Formula & System & Functional & Remark & Charge state stable throughout the band gap of Si$_{0.75}$Ge$_{0.25}$ [e] \\
\hline
a regular Si-Si bond with added OH near the interface of SiO2 on Si0.75Ge0.25(001) strained to Si & 1.6 Å into the Si0.75Ge0.25 from interface 1 & r2SCAN & one site in one model; shallow levels aren't counted; a lower structure may be missing & 1 \\